First-principles data

Calculations on hexagonal NbFeB (No. 189) with r²SCAN, from the Fermi surface yield an average Drude plasma frequency of 2.22 eV.

With r2SCAN meta-GGA, we obtain for monoclinic Y6N5F (No. 12) a net magnetization of 0.0 μ_B/atom.

Calculations on cubic nickel orthotitanate (Ni2TiO4) (No. 227) with r²SCAN+U yield a crystallographic density Dx of 5.23 g cm⁻³ and an energy relative to competing phases of 3 meV atom⁻¹.

With r2SCAN meta-GGA, we obtain for the (102) face of tetragonal bismuth copper oxyselenide (BiCuOSe) (No. 129) an ionization potential of 4.0 eV.